1. perovskite (SrHfO3)_8 cell with Bi occupying 2 of the Sr positions and 1 more left vacant, Pm-symmetry configuration, lowest in energy of those found, stress σ = 0: HSE06 on r2SCAN+rVV10 geometries (remark: not checked against measurements) calculated bandgap energy 4.92 eV